Computed values

crystal & symmetry & case & functional & remark & surface energy σ [J/m2] & observed \\
\hline
SnGe₂N₄ & P2₁/m & (010) surface, thickness t = 4.8 Å & LDA & - & 2.2 & - \\
hexagonal close-packed La & - & (101̄0) surface, thickness t = 9.5 Å & revPBE+D3(BJ) & doubtful: it includes the strain energy of another functional's geometry & 1.1 & - \\
Li₂Pt₃B & P4₃32 & (001) surface, thickness t = 6.8 Å & r2SCAN+rVV10 & doubtful: it includes the strain energy of another functional's geometry & 1.8 & - \\
Mn₃Sn & P6₃/mmc & (0001) surface, thickness t = 4.2 Å & PBE & doubtful: it includes the strain energy of another functional's geometry & 1.4 & - \\
HfO₂ & P4₂/nmc & (100) surface, thickness t = 10.8 Å & PET-OMat-S (machine-learned potential) & - & 1.0 & - \\
PbSi2Ge3 & Imm2 & (010) surface, 18.3 Å film & r2SCAN & doubtful: it includes the strain energy of another functional's geometry & 1.1 & - \\
rock-salt AgCl & Fm-3m & (001) surface, 21.8 Å film & SevenNet-l3i5 (machine-learned potential) & - & 0.1 & - \\
Pb₃Sn₂S₂Se₃ & R3̄m & (112̄0) surface, thickness t = 4.3 Å & SevenNet-0 (machine-learned potential) & - & 0.1 & - \\
RbTlTe & Pnma & (010) surface, 5.1 Å film & r2SCAN+D3(BJ) & doubtful: it includes the strain energy of another functional's geometry & 0.2 & - \\
Co₃Pd & Imm2 & (100) surface, thickness t = 7.7 Å & MEAM (force field) & - & 2.2 & - \\
LaSi₂NbO₈ & I4̄m2 & (100) surface, thickness t = 10.4 Å & PBE & - & 0.3 & - \\
BiCuSeO & P4/nmm & (100) surface, thickness t = 3.9 Å & LDA+U & doubtful: it includes the strain energy of another functional's geometry & 0.8 & - \\
hexagonal La2O3 & P-3m1 & (0001) surface, 6.2 Å film & PBE & - & 0.6 & - \\
L12 ZrIr₃ & Pm3̄m & (111) surface, thickness t = 9.2 Å & PET-OMat-S (machine-learned potential) & - & 2.1 & - \\
In₃Ga₂P₃As₂ & R3m & (112̄0) surface, thickness t = 6.1 Å & PET-OMat-S (machine-learned potential) & - & 0.6 & - \\
TiZrCN & P4/mmm & (110) surface, thickness t = 9.0 Å & r2SCAN & - & 1.3 & - \\
SrAl₄ & I4/mmm & (100) surface, thickness t = 4.4 Å & PBE & doubtful: it includes the strain energy of another functional's geometry & 0.9 & - \\
SrSO3 & P21/m & (010) surface, 13.1 Å film & r2SCAN & - & 0.7 & - \\
gamma-TaNO & - & (100) surface, thickness t = 6.2 Å & LDA & doubtful: it includes the strain energy of another functional's geometry & 1.0 & - \\
α-Zr & P6₃/mmc & (101̄0) surface, thickness t = 11.0 Å & EAM (force field) & - & 1.5 & Zr (α (hcp), P63/mmc): mean surface energy = 1.9 J/m² \\
TaSiC₂ & R3m & (112̄0) surface, thickness t = 4.8 Å & PBE & doubtful: it includes the strain energy of another functional's geometry & 2.0 & - \\
LaTaO₄ & C2/c & (010) surface, thickness t = 11.4 Å & r2SCAN & - & 1.2 & - \\
Ga₂AlAs₃ & Imm2 & (010) surface, thickness t = 18.3 Å & BLYP+D3(BJ) & doubtful: it includes the strain energy of another functional's geometry & 0.9 & - \\
InGa₅P₆ & Cm & (010) surface, thickness t = 17.5 Å & PBE+D3 & doubtful: it includes the strain energy of another functional's geometry & 0.9 & - \\
YNi₂Ge₂ & I4/mmm & (100) surface, thickness t = 8.1 Å & LDA & doubtful: it includes the strain energy of another functional's geometry & 1.9 & - \\
L10 NiPt & P4/mmm & (110) surface, 9.6 Å film & PBE & - & 2.0 & - \\
NiS & Fm-3m & (001) surface, 18.6 Å film & PBEsol & - & 0.5 & - \\
Cs2MgCdBr6 & P-3m1 & (10-10) surface, 13.1 Å film & LDA & doubtful: it includes the strain energy of another functional's geometry & 0.1 & - \\
2H-AlN & - & (101̄0) surface, thickness t = 8.1 Å & PW91 & doubtful: it includes the strain energy of another functional's geometry & 2.1 & - \\
Ga3Al2P2As3 & Imm2 & (100) surface, 6.0 Å film & PBE & - & 0.7 & - \\
AgCuI2 & P3m1 & (11-20) surface, 4.3 Å film & PBEsol & - & 0.1 & - \\
MgZnO2 & R-3m & (10-10) surface, 5.3 Å film & MACE-MPA-0 (machine-learned potential) & - & 1.5 & - \\